{"formula": "Pt8In2Te (platinum indium telluride)", "sg": "P4/mmm", "case": "(001) biaxial strain, ε = -3%", "xc": "PBEsol", "length of lattice vector a [Å]": 3.891, "cell length c [Å]": 12.01, "mass per unit volume [g/cc]": 17.51, "average distance from each atom to its closest neighbor [Å]": 2.730, "shortest Pt nearest-neighbour distance [Å]": 2.704, "longest center-to-vertex distance in the Pt coordination polyhedron [Å]": 2.850}
{"formula": "AuVO2 (gold vanadium oxide)", "sg": "Ama2", "xc": "PBE+U", "length of lattice vector a [Å]": 24.80, "b [Å]": 5.351, "cell length c [Å]": 3.133}
{"formula": "CaAl2HfO6 (calcium aluminum hafnium oxide)", "sg": "R32", "case": "9 GPa", "xc": "PBEsol", "length of lattice vector a [Å]": 5.158, "cell length c [Å]": 12.28, "mass per unit volume [g/cc]": 6.490, "average distance from each atom to its closest neighbor [Å]": 1.911, "shortest O nearest-neighbour distance [Å]": 1.837, "longest center-to-vertex distance in the O coordination polyhedron [Å]": 2.035}
{"formula": "YGa3O6", "sg": "R3", "case": "-2% biaxial strain in the (0001) plane", "xc": "PBE", "length of lattice vector a [Å]": 5.144, "cell length c [Å]": 14.16, "mass per unit volume [g/cc]": 6.051, "average distance from each atom to its closest neighbor [Å]": 1.966, "shortest Y nearest-neighbour distance [Å]": 2.164, "longest center-to-vertex distance in the Y coordination polyhedron [Å]": 2.379}